When Sr4FeOsO8 [Cmmm, orthorhombic] is calculated with r²SCAN+U, the spacing between the uppermost valence band and the next one of like spin is 0.14 eV.
When NaLi3NiTeO6 [C2] is calculated with r²SCAN+U, the spacing between the uppermost valence band and the next one of like spin is 0.03 eV.
When MnTaO4 [P-1, triclinic] is calculated with r²SCAN+U, the spacing between the uppermost valence band and the next one of like spin is 0.15 eV.
We ran r²SCAN+U on KMg2FeAlSi3O12 [P1, triclinic] and found that its spacing between the uppermost valence band and the next one of like spin is 0.17 eV.
When SrHo2CuO5 [Pnma, orthorhombic] is calculated with r2SCAN meta-GGA, the spacing between the uppermost valence band and the next one of like spin is 0.00 eV.
When SrFeOS [P21/m, monoclinic] is calculated with r2SCAN meta-GGA, the spacing between the uppermost valence band and the next one of like spin is 0.00 eV.
We ran r²SCAN+U on manganese tungstate [C2/c, monoclinic] and found that its spacing between the uppermost valence band and the next one of like spin is 0.11 eV.
When Ba3U2PuO9 [Cm] is calculated with r²SCAN+U, the spacing between the uppermost valence band and the next one of like spin is 0.02 eV and the magnitude of the VBM offset between spin channels is 2.90 eV.
When nickel sulfate [Cmcm, orthorhombic] is calculated with r²SCAN+U, the spacing between the uppermost valence band and the next one of like spin is 0.23 eV.
When cryolite-type Na3TiF6 is calculated with r²SCAN+U, the spacing between the uppermost valence band and the next one of like spin is 0.00 eV.
When Na3RuO4 [C2/m] is calculated with r2SCAN meta-GGA, the spacing between the uppermost valence band and the next one of like spin is 0.07 eV.
We ran r²SCAN+rVV10 on TlCuRhBr6 [C2, monoclinic] and found that its spacing between the uppermost valence band and the next one of like spin is 0.07 eV.
We ran r2SCAN meta-GGA on Rb2PaPuO6 [P4/mmm, tetragonal] and found that its spacing between the uppermost valence band and the next one of like spin is 0.00 eV.
We ran r2SCAN meta-GGA on Sr2CaIrO6 [I4/m, tetragonal] and found that its spacing between the uppermost valence band and the next one of like spin is 0.30 eV.
We ran r2SCAN meta-GGA on CaAg(SO4)2 [P-1, triclinic] and found that its spacing between the uppermost valence band and the next one of like spin is 0.45 eV.
When MnHfTiO6 [P42nm, tetragonal] is calculated with r²SCAN+U, the spacing between the uppermost valence band and the next one of like spin is 0.28 eV.
We ran r²SCAN+U on MgV2(PO4)2(OH)2 [P-1, triclinic] and found that its spacing between the uppermost valence band and the next one of like spin is 0.19 eV.
When CrMoSiO6 [P42nm, tetragonal] is calculated with r²SCAN+U, the spacing between the uppermost valence band and the next one of like spin is 0.43 eV.
When CaFe4(PO4)4 [P1, triclinic] is calculated with r²SCAN+U, the spacing between the uppermost valence band and the next one of like spin is 1.59 eV and the magnitude of the VBM offset between spin channels is 0.14 eV.
When Rb3NaPu2Se6 [C2/m, monoclinic] is calculated with r²SCAN+rVV10, the spacing between the uppermost valence band and the next one of like spin is 0.08 eV.
We ran r2SCAN meta-GGA on NaLiCe2S4 [Imma, orthorhombic] and found that its spacing between the uppermost valence band and the next one of like spin is 0.00 eV and its magnitude of the VBM offset between spin channels is 2.15 eV.
We ran r²SCAN+rVV10 on Tl3TcF7 [Cm, monoclinic] and found that its spacing between the uppermost valence band and the next one of like spin is 0.01 eV.
We ran r²SCAN+rVV10 on Rb2Y2PaSe6 [C2/m, monoclinic] and found that its spacing between the uppermost valence band and the next one of like spin is 1.82 eV and its magnitude of the VBM offset between spin channels is 1.73 eV.
When Mg2In3VS8 [R-3m, rhombohedral] is calculated with r2SCAN meta-GGA, the spacing between the uppermost valence band and the next one of like spin is 0.15 eV.
We ran r²SCAN+U on MgV2O4 [C2/c, monoclinic] and found that its spacing between the uppermost valence band and the next one of like spin is 0.09 eV.
When Fe6O5F7 [C2, monoclinic] is calculated with r²SCAN+U, the spacing between the uppermost valence band and the next one of like spin is 1.11 eV and the magnitude of the VBM offset between spin channels is 0.84 eV.
We ran r²SCAN+U+rVV10 on CsFeI3 [C2/c, monoclinic] and found that its spacing between the uppermost valence band and the next one of like spin is 0.00 eV.
When Mg6ZnCoO8 [P4/mmm, tetragonal] is calculated with r²SCAN+U, the spacing between the uppermost valence band and the next one of like spin is 0.18 eV.
We ran r²SCAN+U+rVV10 on Cs2KCoCl6 [Immm, orthorhombic] and found that its spacing between the uppermost valence band and the next one of like spin is 0.00 eV.
We ran r²SCAN+rVV10 on RbGdSe2 [P63/mmc, hexagonal] and found that its spacing between the uppermost valence band and the next one of like spin is 0.00 eV.
When BaFe2O(BO3)2 [R32] is calculated with r²SCAN+U, the spacing between the uppermost valence band and the next one of like spin is 0.01 eV.
When Tl2Co3Cl8 [C2/m, monoclinic] is calculated with r²SCAN+U+rVV10, the spacing between the uppermost valence band and the next one of like spin is 0.23 eV.